DFT results

compound	symmetry	case	method	remark	result
Rh	-	Co-vacancy complex (Co_Rh–V_Rh), in the lowest form on its migration path	RPBE	the same calculation in PBEsol missed its lab check	defect relaxation volume -6.9 Å3
AlHI* → AlH* + I* on Al/Co-terminated CoAl(110)	-	-	harmonic transition-state theory on r2SCAN+rVV10//rev-vdW-DF2	the same calculation in rev-vdW-DF2 missed its lab check on barriers; the slab's lower magnetic state isn't used	log10 of the forward rate coefficient in s⁻¹ at 200 °C 5.8; log10 of the forward rate coefficient in s⁻¹ at 300 °C 6.9; log10 of the forward rate coefficient in s⁻¹ at 400 °C 7.7; log10(k_rev/s⁻¹) at 300 °C, per site at unit coverages 6.4
cubic GaSb	F-43m, #216	Cu interstitial at a (110) APB, charge +1	r2SCAN (VASP)	-	Bader charge of Cu at the lowest-energy site in the fault 0.1 e; minimum Cu–Ga separation for the most stable site within the fault 2.615 Å; Q_Bader(Cu), far from the fault 0.1 e; minimum Cu–Ga distance far from the fault plane 2.579 Å
the gas-phase reaction ZnCl(NEt2) → ZnCl + NEt2	-	-	ωB97M-V//PBE0-D3(BJ)	not checked against measurements; unsure, as CCSD(T) disagrees	bond-breaking enthalpy at 298 K 287.6 kJ/mol; Gibbs free energy of reaction at 298 K and 1 bar 237 kJ/mol; Gibbs free energy of reaction at 500 K and 1 bar 202 kJ/mol; Gibbs free energy of reaction at 700 K and 1 bar 166 kJ/mol
unmodified HfO2(001) in the monoclinic phase	-	ordered monolayer of the carboxylic acid C3H6O2 (R-COOH → RCOO* + H*, R = ethyl, H* on a surface anion), 3.79 molecules per nm², 1 per cell	optB88-vdW on rev-vdW-DF2 geometries	this kind of calculation missed its lab check; such changes were mostly too negative; includes a rearrangement of the surface	work function shift ΔΦ on coating (vacuum-level step, excluding band bending) -1.95 eV
isolated neutral Y–Pt diatomic system	-	lowest electronic state found, the interaction energy over the bare nuclei's repulsion	scalar-relativistic r2SCAN	not checked against measurements	screening function at an interatomic distance of 0.8 Å 0.0119; screening function at an interatomic distance of 0.9 Å 0.00804; screening function at an interatomic distance of 1 Å 0.00542
low-density amorphous InGaZnO4 (5.53 g/cm³)	-	O atom (bonded to 2 In and 1 Ga at 1.82 to 2.18 Å), defect-free, quenched sample 4	LAK on r2SCAN geometries	such values missed their lab check; a learned potential made the glass	nuclear quadrupole coupling constant C_Q of ¹⁷O 3.66 MHz
IrI(ads) → Ir(ads) + I(ads) on mixed Al/Ir-terminated IrAl(110)	-	-	optB88-vdW//rev-vdW-DF2	the same calculation in rev-vdW-DF2 missed its lab check	activation energy (Ea) relative to the adsorbed reactant state 0.36 eV
cubic Mo	Im-3m, #229	free-standing wire, 0.6 nm across and running along [110],, 8 atoms per repeat	PBEsol + non-self-consistent spin-orbit coupling on rescaled r2SCAN geometries	functionals differ widely on its moments	DOS at EF 2.64 states/(eV atom)
vacuum-separated Hf0.5Zr0.5O2 (010) slab containing 6 cation planes and constructed from the antipolar orthorhombic structure (space group Pbca)	-	indexed on a 10.0 × 5.2 × 5.1 Å cell, Hf and Zr in alternate planes, at -1.5% biaxial strain, bare	one-shot HSE06 on r2SCAN+rVV10 orbitals and geometries	not checked against measurements; the k-mesh can miss a band edge	surface ionization potential on the side where the vacuum level lies higher 8.37 eV; E_vac − E_VBM at the surface with the lower E_vac 8.16 eV; electron affinity (E_vac − EC), higher-E_vac face 3.61 eV; electron affinity relative to the lower of the film's two vacuum levels 3.40 eV; calculated band gap Eg (counting any surface states) 4.76 eV
tetragonal (P42/nmc) ZrO2 with Ga on 6.25% of the cation sites and compensating vacancies on 1.56% of the O sites	-	clamped to the polar phase's (111) plane at 0% biaxial strain, in its own lowest orientation, one quasi-random Zr30Ga2O63 cell	DFT (LDA)	not checked against measurements	direction-averaged optical permittivity 5.49
Al in place of Hf at the 180° domain wall on (100) in polar orthorhombic (Pca21) HfO2	-	with the tetragonal pattern reversed and the polar layers in register, charge -1, defect at (0, 0, 0) of the non-polar parent's cell, one defect per 51 Å² of wall	r2SCAN+rVV10	-	minimum Al bond length at the lowest-energy domain-wall site 1.83 Å; net Bader charge of Al at its preferred position at the wall 2.59 e; shortest Al bond length in the preferred domain 1.89 Å; net atomic charge of Al from Bader analysis, preferred domain 2.59 e
α-quartz SiO2	P3221	vacancy of O next to a vacancy of O, charge -1, spin 1/2, about C2 symmetry, nucleus: O with 2 Si at 1.59 to 1.66 Å, 3.27 Å from the atom with the most spin, mean of 2 alike	DFT-HSE06	-	oxygen-17 hyperfine interaction tensor eigenvalue closest to zero -14.5 MHz; intermediate-magnitude principal value of the ¹⁷O hyperfine tensor -15.0 MHz; ¹⁷O A-tensor eigenvalue of largest magnitude -18.1 MHz; core spin-polarisation contribution to A_iso(¹⁷O) 0.09 MHz
(001)-oriented tetragonal VAl3 surface	I4/mmm, #139	outer planes as cut: Al2/AlV/Al2/AlV at depths of 0.0/2.1/4.1/6.2 Å, axes: 3.8 × 3.8 × 8.3 Å	rev-vdW-DF2	not checked against measurements	surface formation energy (at mid-range chemical potentials) 1.87 J/m2; surface formation energy (Al-poor limit) 2.07 J/m2; surface formation energy (Al-rich limit) 1.67 J/m2
aqueous conversion of [Mg(C6H5O7)(H2O)3]⁻ (octahedral, singlet, ligand bound by 1 alcohol OH and 2 carboxyl O, protonated at coordinated alcohol O) to [Mg(C6H5O7)(H2O)2]⁻ (square pyramidal, singlet, ligand bound by 1 alcohol OH and 2 carboxyl O, protonated at coordinated alcohol O)	-	balanced by liquid water; ligand, in any protonation state: citrate	r2SCAN-D4/SMD//B3LYP-D4 with no outer waters	not checked against measurements	ΔG°(25 °C) 18.9 kJ/mol
otherwise H-covered Si(110)	-	reaction SiH2CH3* + H* → SiH2* + CH4(g) (elimination from an adsorbed fragment; the group's CH3 leaves with the other site's H) at two bonded surface atoms (Ge-SiH2CH3 and Ge-H), 1.25 nm² cell	RPBE//r2SCAN+rVV10	not checked against measurements	activation barrier (from the start of the path) 2.44 eV
bare TiN(100) slab	-	reaction MoCp2H2 → MoH2(C5H5)* + C5H5* (MoCp2H2 = bis(cyclopentadienyl)dihydridomolybdenum) at a full inhibitor layer of bis(dimethylamino)dimethylsilane (bound by SiMe2(NMe2)2 → SiC4H12N* + C2H6N*; 1.1 per nm²), 1.78 nm² cell	rev-vdW-DF2//r2SCAN+rVV10	not checked against measurements; its electronic state is in doubt	transition-state energy relative to the adsorbed state 2.57 eV
a-Al2O3/a-InGa3Zn2O8 interface with a nearby oxygen vacancy	-	0.8 Å into the amorphous InGa3Zn2O8 from interface 2, total charge +2, reaction: H in the O vacancy + H on a nearby anion → the vacancy + H2	DFT-r2SCAN	one path at one site in one model; the reactants have a lower arrangement; only H's modes are counted; not checked against measurements	ZPE(TS) − ZPE(initial state), H isotope -0.087 eV; ΔE_ZPE‡ (forward, D) -0.062 eV; zero-point energy correction to the reverse barrier for hydrogen -0.025 eV; ZPE correction to the reverse activation energy (D) -0.018 eV; ZPE(final state) − ZPE(initial state), H isotope -0.062 eV; ΔE_ZPE (reaction, D) -0.044 eV
B in place of one Ti atom 1.3 Å below the Si-terminated C49-TiSi2(021) surface	-	axes a < c < b, B relaxes off the site	rev-vdW-DF2	this method missed its lab check on pure metals; the real surface would probably be partly covered by its own adatoms; a host atom moved far off its site; metastable, as a structure with a displaced host atom lies lower; reference state: a host atom moved far off its site	segregation energy relative to the equivalent site 4.5 Å below the surface (negative if this site is favored) -0.78 eV
clean Si(001)-(2×1) surface	-	reaction SiH2Cl2(g) → SiHCl2* + H* (dissociative adsorption) at neighbouring atoms of two dimers in one row (bare Si and bare Si), 2.36 nm² cell	r2SCAN+rVV10	this method missed its lab check on barriers; the path was followed in a higher electronic state	forward reaction barrier from the adsorbed state 0.29 eV; apparent activation energy (TS relative to the separated reactants) -0.13 eV; backward reaction barrier 2.13 eV; effective energy barrier (largest climb from any state to any later state on the path) 0.29 eV
tetragonal Hf2Si	I4/mcm, #140	r2SCAN structure	HSE06 + Boltzmann transport with a constant mean free path	the same calculation in r2SCAN missed its lab check; so anisotropic that a polycrystal's value can lie far from the mean	1/(e·abs(mean RH)) at 295 K 1.30 ×10²² cm⁻³; μH/λ at 295 K (mean free path λ in nm) 2.22 cm2/V·s
(2×2)-O/Ru(0001) (0.25 ML, hcp hollow)	-	Cl atom (bonded to B) of intact adsorbed BCl3, coverage 0.99 per nm²	r2SCAN on r2SCAN+rVV10 geometries	at best metastable, as a reacted form is lower	ground-state q_Bader(Cl) -0.70 e; Bader charge on Cl in the core-hole state, including the charge of the hole -0.02 e; screening electrons gained by the adsorbate with the core hole (Bader count, which overstates charge transfer) 0.58
vacuum-separated ZrO2 (001) slab containing 6 cation planes and constructed from the antipolar orthorhombic structure (space group Pbca)	-	indexed on a 10.1 × 5.3 × 5.1 Å cell, in-plane lattice relaxed, with areas as cut, bare	r2SCAN+rVV10	not checked against measurements; the k-mesh can miss a band edge	electron affinity E_vac − EC (bulk EC, avg. of both faces) 2.84 eV
orthorhombic ZrSi	Cmcm, #63	Si self-interstitial (Si_i)	DFT-r2SCAN	not checked against measurements	pressure derivative of the migration enthalpy, ∂Hm/∂p, for hops along c 8.5 Å3; ν* (Vineyard), ∥ c 5.5 THz; absolute value of the imaginary vibrational frequency at the transition state for the jump along the c axis 1.6 THz
electron-induced dipolar dissociation of gaseous SiFCl3 into Cl⁻ and SiFCl2⁺	-	-	PBE0-D3(BJ)//ωB97X-D3(BJ)	not checked against measurements	thermochemical threshold Eth(0 K) 9.42 eV
gaseous ZnMe(NMe2)	-	name: (dimethylamido)(methyl)zinc	ωB97M-V//ωB97X-D3(BJ)	the ion is at best metastable	Zn 4s weight in the excess-electron MO of the relaxed anion 40 %; C 2p weight in the excess-electron MO of the relaxed anion 9 %; C 2s weight in the excess-electron MO of the relaxed anion 5 %; fraction of the excess-electron orbital not spanned by the occupied free-atom shells at the anion equilibrium geometry 38 %; RMS radius of the excess-electron orbital in the relaxed anion 2.5 Å
amorphous Ga-Zn-O with Ga:Zn = 1:5	-	O atom (bonded to 4 Zn; 2.99 Å from the defect) at an O vacancy holding one H (charge -1; as H on metal; the missing O was bonded to 1 Ga and 2 Zn; nearest metals Zn at 1.8 Å, Zn at 2.1 Å, Zn at 2.7 Å, Zn at 2.7 Å and Ga at 2.9 Å)	HSE06 on r2SCAN geometries	such values missed their lab check; a learned potential made the glass; metals trap two of the electrons, and in HSE06 such forms are almost never as stable as charge +1	nuclear quadrupole coupling constant C_Q of ¹⁷O -1.64 MHz
gas-phase reaction MoOCl4 + SiCl(OSiH3)3 → Mo(OSi(OSiH3)3)Cl5	-	second reactant: a molecular model of a chloride; surface modeled: silica	transition-state theory with Eckart tunneling on r2SCAN-D4//ωB97X-D3(BJ)	not checked against measurements	decadic logarithm of the reaction rate constant in cm³ per molecule per second at 100 °C in the high-pressure limit -32.1; decadic logarithm of the reaction rate constant in cm³ per molecule per second at 200 °C in the high-pressure limit -29.0; decadic logarithm of the reaction rate constant in cm³ per molecule per second at 300 °C in the high-pressure limit -26.9; decadic logarithm of the reaction rate constant in cm³ per molecule per second at 400 °C in the high-pressure limit -25.4
a stack of monoclinic HfO2(010) between Mo(110) electrodes	-	-	DFT-r2SCAN	one small model of the interface	electrons gained by the electrode per interface area (QTAIM/Bader) -1.88 per nm²
gaseous TiCp(NMe2)3	-	-	PBE0-D3(BJ)	-	minimum Ti-C distance from the central atom to a ligand 2.398 Å; longest Ti–C coordination distance at the Ti center 2.426 Å; Ti-N bond length (central atom to ligand) 1.914 Å; intrinsic atomic orbital charge on the central Ti 1.30 e; q(Ti) of the central atom from Bader analysis 2.04 e
atomic O adsorbed on fluorinated anatase TiO2(101), with 5.2 terminal F and 5.2 bridging F per nm²	-	coverage 0.86 per nm²	HSE06-D3//r2SCAN+rVV10	not checked against measurements	electronic adsorption energy ΔE_ads, exothermic negative -1.27 eV; adsorption energy relative to ½ O2 1.44 eV
Ru_6 cluster on a 1T-HfS2 monolayer	-	lowest form found, unreacted with the surface	rev-vdW-DF2	the same calculation in r2SCAN+rVV10 missed its lab check; a larger cell may hold a lower, longer shape; rests on an intact structure that is metastable against reacting with the surface; the flat form isn't level	energy per atom to break the cluster up completely into isolated adatoms on the surface 0.21 eV; energy to remove one atom from the cluster as an isolated adatom -0.45 eV; formation energy per metal atom (reference: bulk metal) 2.04 eV; average binding energy per atom of the supported cluster, free-atom reference (positive = bound) 5.12 eV; splitting energy into 3-atom + 3-atom adsorbed clusters -1.01 eV